{"formula": "gas-phase reaction BiH2(SiMe3) → BiH + SiHMe3", "xc": "r²SCAN-D4//PBE0-D3(BJ)", "remark": "not checked against measurements; spin-orbit coupling is treated only roughly", "reaction enthalpy at 298 K [kJ/mol]": 38.3}
{"formula": "W", "sg": "Pm-3n, cubic", "case": "O bound to a monovacancy, the lowest of the inequivalent W sites, O next to 4 W, including the vacancy's formation, O taken from O2 gas", "xc": "RPBE on rescaled r²SCAN geometries", "remark": "not checked against measurements", "solution energy (without zero-point energy) [eV]": 1.95, "solution energy (with zero-point energy from r2SCAN) [eV]": 1.97}
{"formula": "quartz (SiO2)", "sg": "P3221, trigonal", "case": "germanium atom occupying a silicon lattice site next to hydrogen in an interstitial position, charge +1, C1 symmetry, atom: the defect's H, with 1 O as neighbours", "xc": "DFT (r2SCAN)", "single-atom (Einstein) wavenumber (stiffest axis, with all other atoms held) [cm-1]": 3133, "single-atom (Einstein) wavenumber (middle axis, with all other atoms held) [cm-1]": 1225, "single-atom (Einstein) wavenumber (softest axis, with all other atoms held) [cm-1]": 655}
{"formula": "aqueous conversion of [In(H2P2O7)(H2O)5]⁺ (octahedral, singlet, ligand bound by 1 phosphoryl O, protonated at phosphoryl O ×2) to [In(H2P2O7)(H2O)4]⁺ (octahedral, singlet, ligand bound by 2 phosphoryl O, protonated at phosphoryl O ×2)", "case": "balanced by liquid water; ligand, in any protonation state: pyrophosphate", "xc": "PBE0-D3(BJ)/SMD//B3LYP-D4 with no outer waters", "remark": "not checked against measurements", "standard Gibbs energy change at 25 °C [kJ/mol]": -3.7}
{"formula": "bare TiN(100) versus amorphous Al2O3 with 7.2 OH per nm²", "case": "initial uptake of MoOCl4 after the inhibitor acetic acid (100 Pa; a full layer wherever it stays), p_precursor = 10 Pa", "xc": "transition-state theory on optB88-vdW//r²SCAN+rVV10 (no better than guessing on published processes)", "remark": "r2SCAN+rVV10 missed its lab check on sticking probabilities; first steps on ideal surfaces, not a film's selectivity; one patch of a glass that a learned potential made; the limits are for a further step that takes 1 s or no time; the slab has a lower form; this approach missed its lab check on selectivity; uptake on TiN(100) is rough", "lower limit of log10 of the uptake rate on TiN(100) over that on Al2O3 (250 °C)": 15.3, "upper limit of log10 of the uptake rate on TiN(100) over that on Al2O3 (250 °C)": 21.3}
{"formula": "an extra Sb atom in amorphous SiO2", "case": "charge +3, mean over cells' lowest sites", "xc": "DFT (r2SCAN)", "remark": "this method missed its lab check; a learned potential made the glass", "distance from Sb to its nearest atom [Å]": 1.95}
{"formula": "alpha-Al2O3", "case": "zinc atom occupying an aluminum lattice site, -1 charge state, 1 × 10²⁰ defects per cm³, at 300 K within the relaxation time approximation, excluding scattering by free carriers", "xc": "r²SCAN + T-matrix and Boltzmann transport", "remark": "this method missed its lab check on dopants that give free carriers; the defect's scattering is probably a little low", "phonon frequency (below which 50% of the heat is carried) [THz]": 4.2, "phonon mean free path (below which 50% of the heat is carried) [nm]": 46}
{"formula": "gaseous IrCl3(NH2)", "case": "name: amidotrichloroiridium", "xc": "CCSD(T)//ωB97X-D3(BJ)", "remark": "not checked against measurements; spin-contaminated", "vertical ionization energy [eV]": 9.72}
{"formula": "Si dangling bond back-bonded to two Si and one O near the HfO2/Si(001) interface", "case": "0.6 Å into the Si from interface 2, the lower (001) face of Si against HfO2, total charge 0, reaction: Si-H + H′2 → Si-H′ + HH′", "xc": "RPBE", "remark": "one path at one site in one model; the same calculation in HSE06 missed its lab check", "energy of the transition state relative to the neutral passivated site alone and H2 in the gas [eV]": 2.40}
{"formula": "polar orthorhombic (Pca21) HfO2 with Lu on 12.5% of the cation sites and compensating vacancies on 3.12% of the O sites", "case": "stress-free, one quasi-random Hf28Lu4O62 cell, uniform polarization reversal with oxygen crossing the cation planes, through Pbcm", "xc": "DFT-PBEsol", "remark": "the same calculation in r2SCAN+rVV10 missed its lab check; real films switch at far lower fields", "intrinsic coercive field from the path's steepest slope (forward) [MV/cm]": 20.9, "intrinsic coercive field from the path's steepest slope (backward) [MV/cm]": 27.1}
{"formula": "SiH3Cl* dissociation to SiH2Cl* + H* on Si-terminated PtSi(011) (cell axes ordered b < a < c)", "xc": "harmonic transition-state theory on rev-vdW-DF2", "remark": "this method missed its lab check on barriers", "log10 of the forward rate constant in s⁻¹ (200 °C)": 8.6, "log10 of the forward rate constant in s⁻¹ (300 °C)": 9.1, "log10 of the forward rate constant in s⁻¹ (400 °C)": 9.5, "log10 of the backward rate constant in s⁻¹ (300 °C, per site at unit coverages)": -1.3, "log10 of the reaction probability per collision from the gas (300 °C)": -3.4}
{"formula": "the gas-phase dissociation Fe(CO)2(NO) → Fe(CO)(NO) + CO", "xc": "ωB97M-V//ωB97X-D3(BJ)", "remark": "not checked against measurements; spin-contaminated", "bond dissociation energy at 0 K [eV]": 1.10}
{"formula": "amorphous Al2O3 film on amorphous In3GaZn2O8", "case": "O atom (bonded to 1 H at 0.98 Å, 1 Al at 1.97 Å and 1 In at 2.06 Å; bonded to the added H; 2.0 Å into the amorphous In3GaZn2O8 from the interface) at an O vacancy with added H (charge +3; 2.2 Å into the amorphous In3GaZn2O8 from the interface) in a stack", "xc": "PBEsol ΔSCF on HSE06 geometries", "remark": "atoms' shifts narrowly missed their lab check; one small model of the interface; includes a wider rearrangement of the stack; atoms move off their sites; the passivant doesn't stay bonded at the defect", "core-level O 1s binding-energy shift (relative to the mean line inside the amorphous In3GaZn2O8 without the defect) [eV]": 2.17, "initial-state part of the O 1s shift (relative to the mean line inside the amorphous In3GaZn2O8 without the defect) [eV]": 1.29, "final-state (screening) part of the O 1s shift (relative to the mean line inside the amorphous In3GaZn2O8 without the defect) [eV]": 0.88}
{"formula": "the reaction 14 Al(CH3)2Cl(g) + TiF4(g) → Al3Ti(s) + 7 Al(CH3)Cl2(g) + 4 AlF(g) + 21 CH3(g)", "xc": "RPBE//rev-vdW-DF2", "remark": "this method missed its lab check, putting depositions too far uphill", "electronic reaction energy [eV]": 40.70, "reaction free energy with each gas at 1 bar (200 °C) [eV]": 28.17, "reaction free energy with each gas at 1 bar (300 °C) [eV]": 25.98, "reaction free energy with each gas at 1 bar (400 °C) [eV]": 23.80}
{"formula": "Si(100)-(2×1):Cl with one Cl on each dimer atom", "case": "etch step (*Si)SiCl3 → *SiCl + SiCl2(g) (SiCl2 leaving; once the site has reacted with 2 Cl2; Ge in place of one of the site's Si neighbours), in-plane supercell area: 1.18 nm2", "xc": "HSE06-D3(BJ)//r²SCAN+rVV10", "remark": "r2SCAN+rVV10 missed its lab check on barriers; includes the strain of a crowded layer", "activation barrier [eV]": 0.91, "reverse barrier (from the adsorbed products) [eV]": 0.24, "overall barrier (largest rise from any state to a later one, desorption included) [eV]": 1.08}
{"formula": "the reaction Mo(CH2CHCHCH2)* → Mo(CH2CHCHCH)* + H* on Mo(110)", "xc": "r²SCAN+rVV10//rev-vdW-DF2", "remark": "this method puts whole depositions too far uphill", "reaction energy (each species adsorbed separately) [eV]": -0.36}